First-principles data

compound & space group & method & result \\
\hline
ScGeAsO$_6$ & P312, trigonal & r2SCAN & formation energy -2.23 eV/atom \\
SrNdAlO$_4$ & I4mm, tetragonal & r2SCAN & density 6.21 g/cm³; energy above competing phases -1 meV/atom \\